Q: What does HSE06 on r2SCAN geometries give for an In atom (neighbours O at 2.12, 2.12, 2.13, 2.18, 2.39 and 2.50 Å; nearest metal Zn at 3.01 Å; 5.82 Å from the defect) at an O vacancy holding one H (charge 0; as H on metal; the missing O was bonded to 2 In, 1 Ga and 1 Zn; nearest metals Ga at 2.0 Å, In at 2.1 Å, In at 2.2 Å, Zn at 2.4 Å and In at 3.4 Å) in non-crystalline In–Ga–Zn oxide with [In]:[Ga]:[Zn] = 5:1:3 (remark: a learned potential made the glass; this form is never the stable one in HSE06)?
A: The integrated s spin density within the atom's PAW sphere is 0.001 electrons, the p-orbital spin population in the atom's PAW sphere is 0.001 electrons and the on-site d spin population (PAW sphere) is 0.000 electrons.

Task: estimate the HSE06 (relaxed in HSE06) result for interstitial O in amorphous InGaZnO4 of low density (5.53 g/cm³) (at a site where it rests at charge 0 as a peroxide ion, with O bonded to Zn at 1.96 Å, In at 2.13 Å, and O bonded to In at 2.18 Å, In at 2.24 Å, In at 2.33 Å, Fermi level at the conduction band minimum, against ½O2) (remark: a learned potential made the glass; not checked against measurements, and a related check on crystals missed; one site in one model; includes a lasting rearrangement of the glass).
Answer: charged-state formation energy (q = -1) 0.35 eV and charged-state formation energy (q = -2) -0.95 eV

Q: What does B2GP-PLYP-D3(BJ)//ωB97X-D3(BJ) give for the gas-phase dissociative ionization e⁻ + Ru(allyl)Br(CO)3 → Ru(allyl)(CO)3⁺ + Br + 2 e⁻ (remark: not checked against measurements)?
A: The 0 K thermochemical threshold energy is 9.88 eV.

Q: What does ωB97M-V//ωB97X-D3(BJ) give for MnF₃⁻ formation by electron attachment to gas-phase MnF₄ with loss of a neutral fluorine atom (remark: not checked against measurements)?
A: The 0 K thermochemical threshold energy is -1.23 eV.

Q: What does r2SCAN+rVV10//rev-vdW-DF2 give for the decomposition of surface-bound OBO to surface-bound BO and oxygen adatom on Ru(0001) (remark: the same calculation in rev-vdW-DF2 missed its lab check)?
A: The forward activation barrier from the adsorbed reactant is 1.06 eV.

Q: What does HSE06 (partly with r2SCAN force constants) + T-matrix and Boltzmann transport give for an As-on-O substitution (As_O) in m-hafnia (threefold O site, charge -1, As relaxed off the site, no free-carrier scattering, 1e20 defects/cm³) (remark: the same calculation in r2SCAN missed its lab check on dopants that give free carriers; the host's anharmonic force constants fit less well than usual)?
A: The average inverse relaxation time for phonon-defect scattering at 1.5 THz (mass term only) is 0.17 ns⁻¹, the average inverse relaxation time for phonon-defect scattering at 2 THz (mass term only) is 0.68 ns⁻¹, the average inverse relaxation time for phonon-defect scattering at 3 THz (mass term only) is 18 ns⁻¹, the average inverse relaxation time for phonon-defect scattering at 4 THz (mass term only) is 14 ns⁻¹, the average inverse relaxation time for phonon-defect scattering at 6 THz (mass term only) is 26 ns⁻¹ and the average inverse relaxation time for phonon-defect scattering at 8 THz (mass term only) is 40 ns⁻¹.

Q: What does r2SCAN+rVV10 give for GaN in the flat-layer P6_3/mmc-type hexagonal structure (planarity imposed), 4.17% of cation sites occupied by In (stress-free, one quasi-random Ga46In2N48 cell)?
A: The average Bader charge of Ga is 1.71 e, the average Bader charge of In is 1.65 e and the average Bader charge of N is -1.70 e.

Task: estimate the r2SCAN result for a vacancy of Si in HfSiO4 [I41/amd] (net spin 2 μB at charge 0 and 1 μB at charge -1) (remark: the same atoms are lower as another defect; such barriers missed their lab check, and real ones can be far lower).
Answer: ΔE_b for e⁻ capture (Marcus), initial charge state 0 1.78 eV and Marcus hole-capture barrier, q = -1 0.02 eV

Q: What does B3LYP-D4/C-PCM give for the first saddle point on the reaction path for Si–N bond breaking by water with HF assistance in the water-solvated SiN_x model cluster Si(NH₂)₃-NHSiH₃ (3 further explicit waters, etchant at 1 mol/L, associative path; at this point: Si-O forms)?
A: The silicon–nitrogen separation along the bond to the leaving group is 1.709 Å, the magnitude of the unstable-mode frequency is 110 cm^-1, the forming Si–O bond distance is 2.325 Å and the angle of the bond being formed to the leaving-group bond is 85 degrees.

Task: estimate the scalar-relativistic r2SCAN result for an isolated pair of neutral C and Pb atoms (lowest electronic state found, relative to the separate atoms) (remark: not checked against measurements; lacks spin-orbit coupling, which matters here).
Answer: interatomic potential energy U(r) at r = 1.4 Å 7.064 eV, interatomic potential energy U(r) at r = 1.5 Å 3.168 eV, interatomic potential energy U(r) at r = 1.6 Å 0.781 eV, interatomic potential energy U(r) at r = 1.8 Å -2.011 eV and interatomic potential energy U(r) at r = 2 Å -2.926 eV

Q: What does r2SCAN+rVV10 give for Hf₀.₅Zr₀.₅O₂ in the tetragonal P42/nmc phase with 6.25% cerium substitution on the cation sublattice (clamped to the polar phase's (111) plane at 0% biaxial strain, in its own lowest orientation, one quasi-random Hf15Zr15Ce2O64 cell)?
A: The density is 8.226 g/cc and the effective polar phonon frequency is 177 cm^-1.

Task: estimate the transition-state theory on rev-vdW-DF2//r2SCAN+rVV10 result for the reaction O-H* + Ru(EtCp)2 → O-Ru(EtCp)* + EtCpH (Ru(EtCp)2 = bis(ethylcyclopentadienyl)ruthenium) at a full inhibitor layer of pyridine (bound by pyridine + H* → C5H6N*; 1.4 per nm²), less one molecule per cell, on amorphous TiO₂ with 4.1 OH/nm² (1.46 nm² cell, gas at 10 Pa) (remark: not checked against measurements; one patch of a glass that a learned potential made; with estimated vibrations).
Answer: log10 of net reaction events per site per second at 150 °C, disregarding competing reactions -12.9, log10 of net reaction events per site per second at 250 °C, disregarding competing reactions -10.7 and log10 of net reaction events per site per second at 350 °C, disregarding competing reactions -9.2